We ran rev-vdW-DF2 on the reaction cyclo[CCCH2CHCCHCH2CH]* + O* → cyclo[CCCHCH2CHCCHCH]* + OH* on Pt(111) (remark: this method missed its lab check) and found that its barrier height from the separately adsorbed reactants is 1.49 eV. We ran LAK with a full core hole on r²SCAN geometries on an O atom (of a hydroxyl; neighbours In at 2.10 Å (which has 6 O), In at 2.20 Å (5 O), In at 2.32 Å (6 O); H at 0.973 Å; 0.97 Å from the defect) at interstitial H (charge +1; as a hydroxyl; nearest metals Zn at 2.3 Å, In at 2.5 Å, In at 2.5 Å, In at 2.7 Å and In at 2.8 Å) in amorphous indium-zinc oxide (1:3 In:Zn) (1 eV broadening, energy scale calibrated to ZnO's measured peak) (remark: such values missed their lab check; a learned potential made the glass) and found that its O K-edge absorption onset at a cross section of 0.25 Mb is 533.67 eV, its E_centroid (O K-edge XAS, 528–548 eV) is 539.48 eV, its photon energy of the 1st of 2 absorption maxima at the oxygen K edge is 535.4 eV and its O K-edge absorption peak energy (2nd of 2 peaks) is 540.8 eV. When an ordered monolayer of the sulfonic acid C10H5F17O3S (R-SO3H → RSO3* + H*, R = 1H,1H,2H,2H-perfluorodecyl, H* on a surface anion) on uncoated rutile-phase TiO2(110) (3.49 molecules per nm², 2 per cell) is calculated with optB88-vdW on rev-vdW-DF2 geometries (remark: not checked against measurements; sensitive to the slab's thickness), the energy change per molecule on reaction of the gas with the uncoated surface (negative if energy is released) is -3.02 eV. We ran HSE06 on r²SCAN geometries on O-doped 4H-SiC (P6₃mc, 1.56% of C sites substituted, 7.6×10²⁰ cm⁻³) (periodic array of neutral dopants, site beside 4 Si (quasi-cubic), at the undoped r2SCAN lattice, site symmetry m, no spin-orbit coupling) (remark: not checked against measurements) and found that its computed Eg (undoped host) is 3.136 eV. We ran r²SCAN+rVV10 on a loss peak (mostly the symmetric C-H stretch of CH3 bonded to Si) in the infrared difference spectrum (after less before, reacting groups only, field normal to the surface, 20 cm-1 line width) of the step O-SiMe3* + BCl3 → O-BCl2* + SiMe3Cl (earlier: SiMe3(NMe2) binds at O-H and loses NMe2 as HNMe2) on α-cristobalite SiO2(101) with 4.9 single silanols per nm² (1.6 nm² cell) (remark: such values missed their lab check in r2SCAN+rVV10; the product may have lower forms) and found that its wave number (harmonic) is 3010 cm-1. We ran RPBE on Mo interface diffusion at the Ru(0001) ∥ TiN(111) CSL interface (Ti termination) (matched at 16:13 surface cells, rotated by 13.9°, TiN strained by 0.3% and 0.3%) (remark: the same calculation in r2SCAN missed its lab check; an idealized interface) and found that its energy penalty for substitutional occupancy by Mo relative to its most stable state there is 0.00 eV and its relative energy of the substitutional Mo–vacancy pair on Ru sites, referenced to the most stable Mo state there is 1.58 eV. When the reaction Ru(CH2CHCHCH2)(PhEt)* → Ru(cyclo[C(CHCH3)CHCHCHCHCH])(CH2CHCHCH2)* + H* on Ru(0001) precovered with 0.6 PhEt per nm² (1.59 nm² cell, PhEt: ethylbenzene) is calculated with rev-vdW-DF2 (remark: the barrier may be far too high, as the path may not begin at the reactant's lowest pose), the TS imaginary mode frequency with a frozen slab (absolute value) is 829 cm-1, the transition-state net Bader charge of the adsorbate is -0.62 e and the ΔZPE‡ (forward) is -0.14 eV. When an O atom (bonded to 3 In; 2.76 Å from the defect) at an O vacancy (charge 0; the missing O was bonded to 1 In and 2 Ga; nearest metals In at 1.4 Å, Ga at 1.8 Å, Ga at 2.3 Å, In at 3.5 Å and In at 3.5 Å) in amorphous 3:1:1 indium-gallium-zinc oxide is calculated with r2SCAN (remark: such values missed their lab check; a learned potential made the glass; it may ionize in a larger cell), the oxygen-17 quadrupolar coupling C_Q is 4.21 MHz and the EFG asymmetry parameter η is 0.55. When AlCl3 adsorbed on the Al-terminated Al3Ta(110) surface precovered with 17.2 Al atoms/nm² (1.4 nm² cell) is calculated with rev-vdW-DF2 (remark: this method missed its lab check on clean surfaces), the adsorption energy (negative values indicate binding) is -1.21 eV and the change in adsorption energy relative to the clean surface (positive = weaker binding) is 1.11 eV. We ran transition-state theory on r²SCAN+rVV10 on a single Rh adatom at a triangular-microfacet step edge (B step) on the (111) face of Ir (remark: this method missed its lab check on barriers; the program warned about an electronic state) and found that its Γ_edge per path for hops along the step foot at 25 °C is 0.44 s⁻¹, its Γ_edge per path for hops along the step foot at 100 °C is 140 s⁻¹, its Γ_edge per path for hops along the step foot at 250 °C is 98000 s⁻¹ and its Γ_edge per path for hops along the step foot at 400 °C is 3.7e+06 s⁻¹. When an O atom (bonded to 1 Ga and 3 Zn; 2.62 Å from the defect) at interstitial H (charge +1; as a hydroxyl; nearest metals Zn at 2.4 Å, Ga at 2.4 Å, In at 2.4 Å, In at 2.5 Å and Zn at 2.6 Å) in amorphous 5:1:3 indium-gallium-zinc oxide is calculated with r2SCAN (remark: such values missed their lab check; a learned potential made the glass; the sign means little, as η is near 1), the oxygen-17 quadrupolar coupling C_Q is 2.80 MHz and the EFG asymmetry parameter η is 0.90. We ran PBEsol on the band of the Si-H stretch of SiH bonded to three Si (one mode per cell) at the reacting site after the step SiH2Cl2(g) → SiHCl2* + H* (at an adatom and the nearest rest atom (bare Si and bare Si)) on adsorbate-free Si(111)-2×2 surface with adatoms (1.5 nm² cell) (remark: the product may have lower forms) and found that its wave number (harmonic) is 2099 cm-1. We ran LAK ΔSCF on r²SCAN geometries on an O atom (neighbours Zn at 1.90 Å (which has 2 O), Zn at 1.96 Å (4 O), Zn at 2.03 Å (5 O), Zn at 2.08 Å (4 O); 2.83 Å from the defect) at an O vacancy (charge 0; the missing O was bonded to 1 In and 2 Zn; nearest metals Zn at 1.2 Å, In at 1.8 Å, Zn at 2.5 Å, Zn at 3.3 Å and Zn at 3.3 Å) in amorphous 2:1:3 indium-gallium-zinc oxide (remark: not checked against measurements; a learned potential made the glass) and found that its O 1s core-level shift (CLS) from the mean O binding energy in the pristine film is 0.15 eV. We ran r²SCAN molecular dynamics on the recoil ejection of S from the surface of clean Mo(110) surface after addition of 14.3 S/nm² (kick along the outward normal to the S atom, which has 1 S-Mo bond to the surface and is outermost, 0.84 nm² cell at 0 K) (remark: this method missed its lab check on differences between elements' cohesive energies; from the kinematics of one elastic head-on hit from behind, so not a sputtering threshold) and found that its lowest helium ion kinetic energy that can impart the threshold recoil is 15.4 eV, its lowest neon ion kinetic energy that can impart the threshold recoil is 6.40 eV, its lowest argon ion kinetic energy that can impart the threshold recoil is 6.14 eV, its lowest krypton ion kinetic energy that can impart the threshold recoil is 7.58 eV, its lowest xenon ion kinetic energy that can impart the threshold recoil is 9.62 eV and its minimum electron kinetic energy needed to reach the recoil threshold is 82.1 keV. When a Rh_Mg center in magnesium zinc selenide (MgZnSe2) (P-4m2) (an ordered alloy, in the growth that favours it most, with chemical potentials relative to the elements of -0.05 eV for Rh and -2.11 eV for Mg) is calculated with r²SCAN+rVV10 with HSE06 band edges (remark: the defect may not keep this charge in a larger cell; an unsure finite-size correction; not checked against measurements), the defect formation energy ΔHD,q (q = +3, EF = EV) is 0.93 eV. We ran PBEsol on HSE06 geometries on B_Mg-N_O in rock salt MgO (charge +1, spin 1/2, about Cs symmetry, nucleus: B with 2 O at 1.41 Å, 1 N at 1.44 Å and 3 Mg at 2.43 to 2.47 Å, part of the defect, 1.44 Å from the atom with the most spin) (remark: this charge is never the stable one) and found that its isotropic ¹¹B hyperfine coupling constant is -20.3 MHz, its ¹¹B anisotropic hyperfine constant b (A∥ = a + 2b) is 3.12 MHz, its CQ(¹¹B) is 3.09 MHz and its net spin within the atom's Voronoi cell is -0.006 electrons. We ran DD-r²SCAN on Si on C's site next to a vacancy of C in 4H-SiC (P63mc) (on the hexagonal site of C and the quasi-cubic site of C, net spin 0 μB at charge 0 and 1 μB at charge -1) (remark: from an extrapolated curve; such barriers missed their lab check, and real ones can be far lower) and found that its classical barrier for electron capture at charge state 0 (configuration-coordinate diagram) is 0.01 eV. We ran transition-state theory with Eckart tunneling on CCSD(T)//ωB97X-D3(BJ) on the gas-phase formation of Zr(CH3O)2Cl2 and HCl from Zr(CH3O)Cl3 and CH3OH by protonolysis (remark: the same calculation in ωB97M-V missed its lab check on rates; its basis overbinds saddles with such heavy atoms, so the barrier is probably too low) and found that its common logarithm of the high-pressure limiting rate coefficient in cm³ molecule⁻¹ s⁻¹ at 100 °C is -14.9, its common logarithm of the high-pressure limiting rate coefficient in cm³ molecule⁻¹ s⁻¹ at 200 °C is -14.7, its common logarithm of the high-pressure limiting rate coefficient in cm³ molecule⁻¹ s⁻¹ at 300 °C is -14.6 and its common logarithm of the high-pressure limiting rate coefficient in cm³ molecule⁻¹ s⁻¹ at 400 °C is -14.5. When the reaction O-H* + YCp3 → O-Y(C5H5)2* + CpH (first ligand exchange) on hydroxylated α-Al2O3(0001), with 15.3 bridging OH per nm² (1.37 nm² cell) is calculated with r²SCAN+rVV10, the post-step minus pre-step surface dipole moment per cell (outward positive, any released gas excluded) is -1.10 e Å. When Be_Al-Zr_Al in w-AlN (charge +1, spin 1/2, about C1 symmetry, nucleus: Be with 3 N at 1.68 to 1.72 Å, part of the defect, 2.61 Å from the atom with the most spin) is calculated with HSE06, the isotropic hyperfine coupling constant for ⁹Be is 1.11 MHz, the ⁹Be dipolar HFC constant A_dip (A∥ = A_iso + 2A_dip) is -0.57 MHz, the ⁹Be quadrupole coupling constant is 2.02 MHz, the EFG asymmetry parameter η is 0.24, the net spin within the atom's Voronoi cell is 0.007 electrons and the s-projected spin magnetization within the atom's PAW sphere is -0.001 electrons. We ran LAK on r²SCAN geometries on a Ga atom (bonded to 4 O; 3.09 Å from the defect) at an O vacancy (charge +2; the missing O was bonded to 3 Ga; nearest metals Ga at 2.2 Å, Ga at 2.4 Å, Ga at 2.5 Å, Ga at 2.5 Å and Ga at 2.8 Å) in amorphous gallium-zinc oxide (5:1 Ga:Zn) (remark: such values missed their lab check; a learned potential made the glass; includes a lasting rearrangement of the glass) and found that its gallium-71 quadrupolar coupling C_Q is 13.9 MHz. When a Zn atom (bonded to 4 O; 3.61 Å from the defect) at an O vacancy (charge +2; the missing O was bonded to 3 Ga; nearest metals Ga at 1.8 Å, Ga at 1.8 Å, Ga at 2.3 Å, Zn at 3.3 Å and Zn at 3.4 Å) in amorphous gallium-zinc oxide (1:1 Ga:Zn) is calculated with r2SCAN (remark: such values missed their lab check; a learned potential made the glass; includes a lasting rearrangement of the glass; the sign means little, as η is near 1), the ⁶⁷Zn quadrupole coupling C_Q (eQV_zz/h) is 21.5 MHz and the EFG asymmetry parameter η is 0.95. When the ligand transfer Cl* + Si(CH3)3(NMe2) → NMe2* + SiCl(CH3)3, which hands NMe2 to a top Mg atom (originally bonded to 5 Cl) on MgCl2(10-14) (1.56 nm² cell) is calculated with ωB97M-V//r²SCAN+rVV10 (remark: not checked against measurements), the adsorption energy of the unreacted molecule (negative = exothermic) is -1.18 eV, the ΔE_rxn (separated reactants → separated products) is 0.42 eV and the E(adsorbed products) − E(separated reactants) is 1.04 eV. When aqueous Hf-O scission with OH⁻ as the etching species (Hf(OH)F2-OHf(OH)3 cluster for HfO2) (3 further explicit waters, etchant at 1 mol/L, hydrolysis) is calculated with ωB97M-V/SMD//B3LYP-D4 (remark: this method missed its lab check; the metal has fewer neighbors than in many solids, so may react far more easily than its film; the metal may hold too few waters; ωB97M-V's barriers on metals are below measured ones; forms with a further bridge, which can be much lower, were left out), the largest free energy barrier at 25 °C measured from the reactants or any preceding minimum is 64.8 kJ/mol and the decadic logarithm of the Eyring–Polanyi rate per bond in s⁻¹ at 25 °C with etchant at 1 mol dm⁻³ is 1.4. When V_O–2H complex near the interface of a-Al2O3 on a-SiO2 (2.6 Å into the amorphous Al2O3 from interface 1) is calculated with TASK (remark: one site in one model; a metastable level in HSE06; the passivant doesn't stay bonded at the defect; includes a wider rearrangement of the stack; the same calculation in HSE06 missed its lab check), the ε(+2/+1) − E_VBM, a-Al2O3 is 4.34 eV. When an O atom (bonded to 4 In; 3.29 Å from the defect) at interstitial H (charge -1; as H on metal; nearest metals In at 1.9 Å, In at 2.0 Å, In at 2.9 Å, Zn at 3.1 Å and Zn at 3.4 Å) in amorphous In-Zn oxide (In:Zn = 5:1) is calculated with r2SCAN (remark: such values missed their lab check; a learned potential made the glass; usually not the lowest form at this charge), the oxygen-17 quadrupolar coupling C_Q is 2.70 MHz and the EFG asymmetry parameter η is 0.22. When an O atom (neighbours Ga at 1.89 Å (which has 4 O), Zn at 2.01 Å (4 O), Zn at 2.15 Å (3 O), In at 2.21 Å (6 O); 2.66 Å from the defect) at interstitial H (charge -1; as H on metal; nearest metals Zn at 1.6 Å, Zn at 1.7 Å, In at 3.1 Å, In at 3.4 Å and Zn at 3.4 Å) in amorphous In-Ga-Zn oxide (In:Ga:Zn = 5:1:6) is calculated with r2SCAN (remark: such values missed their lab check; a learned potential made the glass; usually not the lowest form at this charge; includes a lasting rearrangement of the glass; the sign means little, as η is near 1), the oxygen-17 quadrupolar coupling C_Q is 2.88 MHz and the EFG asymmetry parameter η is 0.97. We ran rev-vdW-DF2 on Rh(acac)(cod) adsorbed on Rh(211) precovered with 1.1 acac per nm² (1.78 nm² cell, acac: acetylacetonate, cod: 1,5-cyclooctadiene) and found that its C-O bond length of the adsorbed species is 1.31 angstrom, its longest intra-adsorbate Rh-C bond length is 2.25 angstrom and its C-H bond length of the adsorbed species is 1.16 angstrom. We ran a collision-limit estimate on r²SCAN-D4//PBE0-D3(BJ) on the gas-phase reaction MoCl4(NMe2) → MoCl4 + NMe2 (remark: not checked against measurements) and found that its log10 of an upper bound on the high-pressure rate constant in s⁻¹ at 200 °C is -0.3. We ran DD-PBE0 on HSE06 geometries on Mg_Zr-Y_Zr in baddeleyite (ZrO2) (charge 0, spin 1/2, about C1 symmetry, nucleus: O with 3 Zr at 2.07 to 2.14 Å, 2.6 Å from the atom with the most spin) and found that its a_iso(¹⁷O) is -6.48 MHz, its A_dip(¹⁷O) (A∥ = A_iso + 2A_dip) is -6.92 MHz, its ¹⁷O NQCC is -0.90 MHz and its net spin within the atom's Voronoi cell is 0.038 electrons. We ran ωB97X-D3(BJ) on the product-complex minimum on the gas-phase potential energy surface for the protolysis IrF6 + CH3CH2OH → Ir(CH3CH2O)F5 + HF (quartet) and found that its S − ΣS(free reactants) at 298 K, 1 bar is -121.5 J/(mol K), its sum of Hirshfeld atomic charges Σq over the fragment from reactant 1 is -0.32 e and its net spin population on the first reactant fragment is 2.39. When Pt(CH3)2(CO)2 + NH2 → Pt(CH2)(CH3)(CO)2 + NH3 (abstraction, gas phase) is calculated with CCSD(T)//ωB97X-D3(BJ) (remark: the same calculation in ωB97M-V missed its lab check on transition metals' reaction enthalpies), the 298 K reaction enthalpy is -39.7 kJ/mol.